When a neutral vacant Ta site ($\mathrm{Va_{Ta}}$) (site 1 of 2) in trigonal Ta$_{2}$MoSe$_{4}$Te$_{2}$ in P3m1, trigonal (36 atoms per supercell) is calculated with v2-sregTM (remark: doubtful: the cells may differ in a second way, such as a distortion that only some of them made, so their differences needn't come from the stated change), the DOS near E$_{F}$ (about ±0.4 eV) is 0.552 states/eV per atom.
We ran DFT-HSE06 on a neutral vacant La site ($\mathrm{Va_{La}}$) (13-fold site) in monoclinic La$_{3}$GeN in C2/m, monoclinic (30 atoms per supercell) and found that its DOS near E$_{F}$ (about ±0.4 eV) is 0.490 states/eV per atom.
When Au3In3Sb in R-3 is calculated with DFT-r2SCAN, the DOS near E$_{F}$ (about ±0.4 eV) is 0.349 states/eV per atom.
We ran rev-vdW-DF2 on a Fe substitutional on Cr ($\mathrm{Fe_{Cr}}$) in CuAl2-type Cr$_{2}$B (1-in-16 replacement) and found that its DOS near E$_{F}$ (about ±0.4 eV) is 0.847 states/eV per atom.
We ran WC on a neutral Ni-on-Al antisite ($\mathrm{Ni_{Al}}$) (next to 10 Al and 2 Ni) in orthorhombic NiAl$_{3}$ in Pmmm, orthorhombic (32 atoms per supercell) and found that its DOS near E$_{F}$ (about ±0.4 eV) is 0.393 states/eV per atom.
We ran HSEsol on trigonal MoN in P3m1, trigonal and found that its DOS near E$_{F}$ (about ±0.4 eV) is 0.437 states/eV per atom.
When rhombohedral SnSb$_{3}$ in R$\bar{3}$m, rhombohedral is calculated with DFT-HSE06, the DOS near E$_{F}$ (about ±0.4 eV) is 0.275 states/eV per atom.
When a neutral vacant Cl site ($\mathrm{Va_{Cl}}$) in tetragonal K$_{2}$WCl$_{4}$Br$_{2}$ in I4/m, tetragonal (36 atoms per supercell) is calculated with DFT-HSE06 (remark: doubtful: a missing or small moment may come from starting with too little spin, or none), the DOS near E$_{F}$ (about ±0.4 eV) is 0.380 states/eV per atom.